Simulation summary

Compound & Method & Si-S distance to the leaving ligand in the reactant [Å] & Total Wiberg-Mayer bond order to the leaving ligand & Relaxed force constant of the bond that breaks [N/m] & Bader charge on the leaving ligand in the reactant [e] & Electronic dissociation energy to unrelaxed fragments [kJ/mol] \\
\hline
gas-phase reaction Si(OMe)3(SH) → Si(OMe)3 + SH & PBE0-D3(BJ) & 2.126 & 0.92 & 246 & -0.71 & 411 \\